Computed values

Calculations on triclinic C24H30Fe4O14 (No. 2) with r²SCAN+rVV10 yield a shear modulus of 16.3 GPa, a Young's modulus of 40.9 GPa, a Poisson ratio of 0.26, a density of 1.98 g/cm³, a hydrostatic bulk modulus of 24.4 GPa and a universal anisotropy index of 3.0.
Calculations on tetragonal Sc2Pd2Bi (No. 127) with r²SCAN yield a shear modulus of 32.9 GPa, a Young's modulus of 89.1 GPa, a Poisson ratio of 0.35, a density of 8.59 g/cm³, a hydrostatic bulk modulus of 101 GPa and a universal anisotropy index of 0.00.
Calculations on monoclinic Sr3CaHf4O12 (No. 6) with r²SCAN yield a shear modulus of 96.8 GPa, a Young's modulus of 243 GPa, a Poisson ratio of 0.26, a density of 7.48 g/cm³, a hydrostatic bulk modulus of 167 GPa and a universal anisotropy index of 0.04.
With r²SCAN, we obtain for Y2IrGa (P21/m) a shear modulus of 21.4 GPa, a Young's modulus of 59.3 GPa, a Poisson ratio of 0.39, a density of 8.10 g/cm³, a hydrostatic bulk modulus of 83.9 GPa and a universal anisotropy index of 1.4.
Calculations on orthorhombic TaCo3Zn2 (No. 65) with r²SCAN yield a shear modulus of 93.6 GPa, a Young's modulus of 237 GPa, a Poisson ratio of 0.26, a density of 10.8 g/cm³, a hydrostatic bulk modulus of 168 GPa and a universal anisotropy index of 0.62.
Calculations on tetragonal Ni4FeS4 (No. 121) with r²SCAN yield a shear modulus of 40.6 GPa, a Young's modulus of 106 GPa, a Poisson ratio of 0.31, a density of 5.17 g/cm³, a hydrostatic bulk modulus of 94.4 GPa and a universal anisotropy index of 0.18.
With r²SCAN, we obtain for Sr3Co4Ge4 (I-43m) a shear modulus of 48.4 GPa, a Young's modulus of 119 GPa, a Poisson ratio of 0.23, a density of 6.22 g/cm³, a hydrostatic bulk modulus of 72.9 GPa and a universal anisotropy index of 0.15.
With r²SCAN, we obtain for CuAu2Te4 (C2/m) a shear modulus of 17.3 GPa, a Young's modulus of 48.2 GPa, a Poisson ratio of 0.39, a density of 9.40 g/cm³, a hydrostatic bulk modulus of 72.2 GPa and a universal anisotropy index of 0.22.
With r²SCAN, we obtain for Zr6C3O2N (C2/m) a shear modulus of 141 GPa, a Young's modulus of 350 GPa, a Poisson ratio of 0.24, a density of 6.90 g/cm³, a hydrostatic bulk modulus of 222 GPa and a universal anisotropy index of 0.11.
With r²SCAN+rVV10, we obtain for tetragonal Cs3Tl2Br7 (No. 139) a shear modulus of 5.9 GPa, a Young's modulus of 16.1 GPa, a Poisson ratio of 0.36, a density of 4.77 g/cm³, a hydrostatic bulk modulus of 19.5 GPa and a universal anisotropy index of 1.4.
Calculations on tetragonal AgAu7Ga2 (No. 139) with r²SCAN yield a shear modulus of 11.7 GPa, a Young's modulus of 33.9 GPa, a Poisson ratio of 0.45, a density of 14.8 g/cm³, a hydrostatic bulk modulus of 120 GPa and a universal anisotropy index of 12.
Calculations on cubic HfNbMn4 (No. 216) with r²SCAN yield a shear modulus of 88.5 GPa, a Young's modulus of 199 GPa, a Poisson ratio of 0.13, a density of 8.77 g/cm³, a hydrostatic bulk modulus of 89.2 GPa and a universal anisotropy index of 0.01.
With r²SCAN, we obtain for rhombohedral HfNbC2 (No. 166) a shear modulus of 208 GPa, a Young's modulus of 500 GPa, a Poisson ratio of 0.20, a density of 10.4 g/cm³, a hydrostatic bulk modulus of 280 GPa and a universal anisotropy index of 0.08.
With r²SCAN+U, we obtain for rhombohedral Ba2NiRuO6 (No. 166) a shear modulus of 45.7 GPa, a Young's modulus of 122 GPa, a Poisson ratio of 0.33, a density of 6.56 g/cm³, a hydrostatic bulk modulus of 120 GPa and a universal anisotropy index of 0.44.
Calculations on CuBr2 (C2/m) with r²SCAN+rVV10 yield a shear modulus of 11.1 GPa, a Young's modulus of 28.3 GPa, a Poisson ratio of 0.27, a density of 4.93 g/cm³, a hydrostatic bulk modulus of 16.5 GPa and a universal anisotropy index of 3.2. In experiments on it, the density is 4.71 g/cm³ (293 K).
With r²SCAN, we obtain for tetragonal Pd3Cu2Zn (No. 123) a shear modulus of 59.0 GPa, a Young's modulus of 159 GPa, a Poisson ratio of 0.34, a density of 10.6 g/cm³, a hydrostatic bulk modulus of 170 GPa and a universal anisotropy index of 2.4.